Simulation summary

MnTiO3 in R3c by r²SCAN+U -> modulus of rigidity 76 GPa, Young's modulus E 198 GPa
Ti8O13 in No. 148 by r²SCAN -> modulus of rigidity 83 GPa, Young's modulus E 215 GPa
SnSb4Te in No. 10 by r²SCAN+rVV10 -> modulus of rigidity 23 GPa, Young's modulus E 60.9 GPa
Sc4SiS2 in No. 36 by r²SCAN -> modulus of rigidity 47 GPa, Young's modulus E 119 GPa